Calculated properties

formula; symmetry; case; functional; remark; result
free pair of neutral hydrogen and chromium atoms; -; lowest-energy state found, zero impact parameter, as a function of c.m. collision energy; scalar-relativistic Hartree-Fock; not checked against measurements; "apsis of the collision at 1 eV 1.221 Å; apsis of the collision at 3 eV 1.100 Å; apsis of the collision at 10 eV 0.885 Å; apsis of the collision at 30 eV 0.649 Å; apsis of the collision at 100 eV 0.4365 Å; apsis of the collision at 300 eV 0.2827 Å"
reaction Ni(iPr-amd)* → Ni(CH3CH(CH3)NC(CH3)NC(CH3)CH3)* + H* on Ni-terminated δ-Ni2Si(100) (axes b < a < c); -; iPr-amd: N,N'-diisopropylacetamidinate; RPBE//rev-vdW-DF2; -; activation barrier relative to the adsorbed reactant 0.25 eV
diamond cubic Si; Fd-3m; interstitial C next to interstitial F, charge 0, spin 1/2, about Cs symmetry, nucleus: F with 1 Si at 1.66 Å, part of the defect, 2.7 Å from the atom with the most spin; PBEsol on HSE06 geometries; "sensitive to the k-mesh; rough, as it's sensitive to the k-mesh; in a test radical the isotropic part was over 25% off the all-electron value"; "isotropic part of the fluorine-19 hyperfine coupling -3.32 MHz; ¹⁹F axial hyperfine parameter (A∥ − a_iso)/2 0.71 MHz"
transition structure for PtH(CH3O)Cl2(CO)2 formation from PtCl2(CO)2 and CH3OH by gas-phase oxidative addition; -; singlet-state reaction; ωB97X-D3(BJ); -; "breaking oxygen–hydrogen bond distance 1.45 Å; MBO(O–H) for the breaking bond 0.29; bond-forming Pt···O distance 2.04 Å; Mayer bond order (MBO) of the Pt–O bond being formed 0.59; bond-forming Pt···H distance 1.62 Å; Mayer bond order (MBO) of the Pt–H bond being formed 0.58"
TMCS on bare Mo(110); -; adsorbed without dissociation, 0.89/nm²; RPA@PBEsol//r²SCAN+rVV10; "not checked against measurements; at best metastable, as a reacted form is lower in r2SCAN+rVV10"; E_ads (negative for stable adsorption) -0.51 eV
cubic aluminium (Al); Fm-3m, No. 225; [11-2]-oriented open step edge on the (111) face, unreconstructed monatomic step, vicinal (132) surface, terrace width 5.7 Å, Al atom with coordination number 9 (cutoff 3.41 Å); PBEsol; -; "displacement u⊥ from the bulk lattice site (normal to the vicinal plane, positive outwards) -0.04 Å; mean bond strain with respect to the bulk crystal -0.7 %"
clean RuAl(110) surface; -; "C atom (in C2H5N; bonded to 2 H and N, and to Ru of the surface) of reacted Ta(NMe2)5 (split into C8H24N4Ta (on Al and Ru), C2H5N (on Al and Ru) and H (on Ru)), θ = 1.00 nm⁻²"; r²SCAN+rVV10; other products may be lower; "length of the shortest carbon–hydrogen bond 1.08 Å; longest C-H bond distance 1.09 Å; interatomic distance between bonded C and N atoms 1.39 Å; bond length between adsorbate C and surface Ru 2.12 Å; height above the topmost non-hydrogen atom of the adsorbate-free surface 2.1 Å"
gas-phase dissociation Ge(OH)(OiPr)⁻ → Ge(OiPr)⁻ + OH; -; -; ωB97M-V//ωB97X-D3(BJ); not checked against measurements; D(0 K) 4.02 eV